Simulation summary

MACE-MPA-0 (machine-learned potential) predicts that rhombohedral CoPt₂Cu₂ intermetallic (R3̄m, #166) has a modulus of rigidity (Hill average) of 81.34 GPa, a VRH-averaged elastic modulus E of 214.9 GPa, an elastic tensor component C11 of 339.7 GPa, an elastic tensor component C12 of 152.4 GPa, an elastic tensor component C13 of 126.3 GPa and an elastic tensor component C33 of 318.0 GPa.

PET-OMat-S (machine-learned potential) predicts that In5NP2Sb2 (R3m) has a modulus of rigidity (Hill average) of 18.08 GPa, a VRH-averaged elastic modulus E of 48.07 GPa, an elastic tensor component C11 of 65.80 GPa, an elastic tensor component C12 of 34.69 GPa, an elastic tensor component C13 of 32.41 GPa and an elastic tensor component C33 of 97.77 GPa.

PET-OMat-S (machine-learned potential) gives hexagonal YPtNi intermetallic (P6̄2m, #189) a modulus of rigidity (Hill average) of 43.45 GPa, a VRH-averaged elastic modulus E of 117.1 GPa, an elastic tensor component C11 of 180.7 GPa, an elastic tensor component C12 of 107.5 GPa, an elastic tensor component C13 of 97.40 GPa and an elastic tensor component C33 of 185.2 GPa.

PET-OMat-S (machine-learned potential) gives Rb3NbSeSTe2 (Cm) a modulus of rigidity (Hill average) of 5.45 GPa, a VRH-averaged elastic modulus E of 14.19 GPa, a highest zone-center phonon frequency of the computed cell of 434.0 cm^-1, an excess enthalpy over a mechanical mixture of Fmm2 Rb₃NbSe₂Te₂ and Fmm2 Rb₃NbS₂Te₂ of -1.076 meV atom⁻¹, an isotropic Poisson ratio (VRH) of 0.301 and a vL (polycrystal) of 2.308 km/s.

PET-OMat-S+D3(BJ) (machine-learned potential) predicts that In2Al2BAs3P2 (Cm) has a modulus of rigidity (Hill average) of 38.19 GPa, a VRH-averaged elastic modulus E of 97.95 GPa, a highest zone-center phonon frequency of the computed cell of 659.2 cm^-1, an excess enthalpy over a mechanical mixture of Cm In₂Al₂BP₅ and Cm In₂Al₂BAs₅ of 12.84 meV atom⁻¹, an isotropic Poisson ratio (VRH) of 0.282 and a Vickers hardness (empirical model) of 5.767 GPa.

HSE06 gives rhombohedral BeCd₃Te₃Se (R3m, #160) a modulus of rigidity (Hill average) of 19.44 GPa, a VRH-averaged elastic modulus E of 51.21 GPa, an excess enthalpy over a mechanical mixture of P4̄3m BeCd₃Se₄ and P4̄3m BeCd₃Te₄ of 12.70 meV atom⁻¹, an isotropic Poisson ratio (VRH) of 0.317, a vL (polycrystal) of 3.604 km/s and a transverse wave speed cT in a polycrystalline solid of 1.865 km/s.

PBEsol predicts that GdSbO4 (P2/c) has a modulus of rigidity (Hill average) of 71.25 GPa, a VRH-averaged elastic modulus E of 180.7 GPa, a largest atomic spin magnetic moment of 6.855 μB, an isotropic Poisson ratio (VRH) of 0.268, a vL (polycrystal) of 5.500 km/s and a transverse wave speed cT in a polycrystalline solid of 3.097 km/s.

PET-MAD-S 1.6 (machine-learned potential) predicts that orthorhombic radium palladium oxide Ra₂PdO₃ (Immm, #71) has a modulus of rigidity (Hill average) of 39.49 GPa, a VRH-averaged elastic modulus E of 102.4 GPa, an isotropic Poisson ratio (VRH) of 0.297, a vL (polycrystal) of 3.894 km/s, a transverse wave speed cT in a polycrystalline solid of 2.094 km/s and a Debye temperature from elastic constants of 262.5 K.

PET-MAD-S 1.6 (machine-learned potential) predicts that AgCd2GaTe4 (Pm) has a modulus of rigidity (Hill average) of 11.11 GPa, a VRH-averaged elastic modulus E of 30.47 GPa, an isotropic Poisson ratio (VRH) of 0.371, a vL (polycrystal) of 3.086 km/s, a transverse wave speed cT in a polycrystalline solid of 1.398 km/s and a Debye temperature from elastic constants of 145.8 K.

SevenNet-l3i5+D3(BJ) (machine-learned potential) gives In4Al4AsP5Sb2 (P1) a modulus of rigidity (Hill average) of 28.44 GPa, a VRH-averaged elastic modulus E of 74.11 GPa, a highest zone-center phonon frequency of the computed cell of 424.1 cm^-1, an excess enthalpy over a mechanical mixture of Cm In₂Al₂P₃Sb and Cm In₂Al₂As₃Sb of 2.993 meV atom⁻¹, an isotropic Poisson ratio (VRH) of 0.303 and a Vickers hardness (empirical model) of 4.295 GPa.

PET-MAD-S 1.6 (machine-learned potential) gives orthorhombic ScIrGa intermetallic (Pnma, #62) a modulus of rigidity (Hill average) of 38.43 GPa, a VRH-averaged elastic modulus E of 105.5 GPa, an isotropic Poisson ratio (VRH) of 0.372, a vL (polycrystal) of 4.339 km/s, a transverse wave speed cT in a polycrystalline solid of 1.958 km/s and a Debye temperature from elastic constants of 255.9 K.

MACE-MPA-0 (machine-learned potential) predicts that rock-salt InAs (Fm-3m) has a modulus of rigidity (Hill average) of 26.88 GPa, a VRH-averaged elastic modulus E of 70.64 GPa, an elastic tensor component C11 of 123.2 GPa, an elastic tensor component C12 of 33.36 GPa, an elastic tensor component C44 of 18.82 GPa and an isotropic Poisson ratio (VRH) of 0.314. As measured, InAs (F-43m) has a shear modulus of 28 GPa, a Young's modulus of 74 GPa and a Poisson's ratio of 0.3.